DFT results

crystal & space group & case & functional & result \\
\hline
RbCuUS$_3$ & Cmcm & (001) surface plane, outermost layer RbCuS, subsurface S and, on the other side, outermost layer S, subsurface U & r²SCAN & mean E$_{surf}$ 0.52 J m-2; directionally averaged mean tensile surface stress f 0.5 N/m \\
In$_6$Se$_7$ & P2$_1$/m & (001) surface plane, outermost layer Se, subsurface In and Se and, on the other side, outermost layer InSe, subsurface In & r2SCAN+rVV10 & mean E$_{surf}$ 0.34 J m-2; directionally averaged mean tensile surface stress f 0.5 N/m \\
Fe6SnSi & P4/mmm & (101) surface, ending in half a plane of Fe over 2 Fe and, on the other side, ending in half a plane of Fe over Fe and SnSi & r²SCAN & mean E$_{surf}$ 1.85 J m-2; directionally averaged mean tensile surface stress f 0.8 N/m \\
ZnMn4O8 & R-3m & (10-11) surface, ending in O over O and ZnMn2 and, on the other side, ending in 2 O over 2 Mn & r²SCAN & mean E$_{surf}$ 0.99 J m-2; directionally averaged mean tensile surface stress f 2.1 N/m \\
NdPt5 & P6/mmm & (10-10) surface, ending in Pt over 2 Pt and, on the other side, ending in NdPt over Pt & r²SCAN & mean E$_{surf}$ 1.73 J m-2; directionally averaged mean tensile surface stress f 0.4 N/m \\
MnP$_2$O$_6$ & C2/c & (100) surface plane, outermost layer O, subsurface O and O and, on the other side, outermost layer O, subsurface P & r2SCAN+U & mean E$_{surf}$ 0.73 J m-2; energy of the lowest unoccupied surface state below the CBM 0.75 eV; directionally averaged mean tensile surface stress f 1.5 N/m \\
YPd5As & P4/mmm & (100) surface, ending in Pd3As over YPd2 and, on the other side, ending in YPd2 over Pd3As & r²SCAN & mean E$_{surf}$ 1.47 J m-2; directionally averaged mean tensile surface stress f 1.5 N/m \\
ordered CdSe$_{0.5}$S$_{0.5}$ & P3m1 & (10$\bar{1}$0) surface plane, outermost layer CdSe, subsurface CdS and, on the other side, outermost layer CdS, subsurface CdSe & r2SCAN+rVV10 & mean E$_{surf}$ 0.47 J m-2; position of filled surface states above the valence band edge 0.13 eV; directionally averaged mean tensile surface stress f 0.1 N/m \\
Ti$_2$Mn$_2$CoIrSi$_2$ & P$\bar{4}$m2 & (100) surface plane, outermost layer TiMnCoSi, subsurface TiMnIrSi and, on the other side, outermost layer TiMnIrSi, subsurface TiMnCoSi & r²SCAN & mean E$_{surf}$ 2.70 J m-2; directionally averaged mean tensile surface stress f 3.7 N/m \\
Ru2Zn3Sn2 & Pnma & (101) surface, ending in Sn over Zn and Zn and, on the other side, ending in Zn over Ru & r²SCAN & mean E$_{surf}$ 1.51 J m-2; directionally averaged mean tensile surface stress f 1.2 N/m \\
ordered Mg$_{0.25}$Cd$_{0.75}$Se & P$\bar{4}$3m & (210) surface plane, outermost layer a half layer of Cd, subsurface a half layer of Se, Mg (out of MgCd) and 2 Se and, on the other side, outermost layer Cd (out of MgCd), subsurface a half layer of Se, a half layer of Cd and 2 Se & r2SCAN+rVV10 & mean E$_{surf}$ 0.59 J m-2; directionally averaged mean tensile surface stress f 0.1 N/m \\
Fe$_6$Ge$_5$ & C2/m & (001) surface plane, outermost layer Fe, subsurface 2 Ge and, on the other side, outermost layer 2 Ge, subsurface 2 Fe & r²SCAN & mean E$_{surf}$ 1.29 J m-2; directionally averaged mean tensile surface stress f 1.1 N/m \\
AgAlTeSe & I2$_1$2$_1$2$_1$ & (110) surface plane, outermost layer AgAlTe$_2$, subsurface Se and, on the other side, outermost layer Se, subsurface AgAl & r2SCAN+rVV10 & mean E$_{surf}$ 0.47 J m-2; directionally averaged mean tensile surface stress f 0.7 N/m \\
ordered Hf$_{0.875}$Zr$_{0.125}$O$_2$ & I$\bar{4}$m2 & (101) surface plane, outermost layer 2 O, subsurface 2 O and 4 Hf and, on the other side, outermost layer 2 O, subsurface 2 O and Hf$_3$Zr & r²SCAN & mean E$_{surf}$ 1.34 J m-2; position of filled surface states above the valence band edge 0.54 eV; directionally averaged mean tensile surface stress f 5.0 N/m \\
Mn$_7$ZnN$_2$ & P4/mmm & (100) surface plane, outermost layer Mn$_4$N$_2$, subsurface Mn$_3$Zn and, on the other side, outermost layer Mn$_3$Zn, subsurface Mn$_4$N$_2$ & r²SCAN & mean E$_{surf}$ 1.38 J m-2; directionally averaged mean tensile surface stress f 0.9 N/m \\
cubic Laves phase NpOs$_2$ & - & (111) surface plane, outermost layer 3 Os, subsurface Np and, on the other side, outermost layer Np, subsurface Os & r²SCAN & mean E$_{surf}$ 2.52 J m-2; directionally averaged mean tensile surface stress f 3.5 N/m \\
tetragonal AgGaS$_2$ & - & (101) surface plane, outermost layer Ag, subsurface S and, on the other side, outermost layer S, subsurface Ga & r²SCAN & mean E$_{surf}$ 0.47 J m-2; directionally averaged mean tensile surface stress f -0.1 N/m \\
hexagonal Ni$_2$Si & - & (0001) surface plane, outermost layer NiSi, subsurface Ni and, on the other side, outermost layer Ni, subsurface NiSi & r²SCAN & mean E$_{surf}$ 1.93 J m-2; directionally averaged mean tensile surface stress f 1.5 N/m \\
Nb$_5$Bi & Cmmm & (010) surface plane, outermost layer Nb, subsurface Nb and Nb and, on the other side, outermost layer NbBi, subsurface Nb & r²SCAN & mean E$_{surf}$ 1.50 J m-2; directionally averaged mean tensile surface stress f 2.3 N/m \\
Ba$_3$Cu$_2$Ag$_4$ & C2/m & (100) surface plane, outermost layer Ba, subsurface Ag and, on the other side, outermost layer Ag, subsurface Cu & r²SCAN & mean E$_{surf}$ 0.66 J m-2; directionally averaged mean tensile surface stress f 0.2 N/m \\
ordered Hf$_{0.25}$Ti$_{0.75}$N & Cmmm & (010) surface plane, outermost layer Ti$_2$N$_2$, subsurface HfTiN$_2$ and, on the other side, outermost layer HfTiN$_2$, subsurface Ti$_2$N$_2$ & r²SCAN & mean E$_{surf}$ 1.53 J m-2; directionally averaged mean tensile surface stress f 3.8 N/m \\
ordered ZrCuSiAs$_{0.5}$P$_{0.5}$ & P4mm & (101) surface plane, outermost layer As, subsurface CuSi and, on the other side, outermost layer P, subsurface CuSi & r²SCAN & mean E$_{surf}$ 1.70 J m-2; directionally averaged mean tensile surface stress f 1.6 N/m \\
Ti$_2$AlC & R3m & (10$\bar{1}$1) surface plane, outermost layer Ti, subsurface C and, on the other side, outermost layer Ti, subsurface Al & r²SCAN & mean E$_{surf}$ 2.53 J m-2; directionally averaged mean tensile surface stress f 0.6 N/m \\
NiPt$_3$ & I4/mmm & (101) surface plane, outermost layer Ni, subsurface Pt and, on the other side, outermost layer Pt, subsurface Pt and Pt & r²SCAN & mean E$_{surf}$ 1.94 J m-2; directionally averaged mean tensile surface stress f 1.3 N/m \\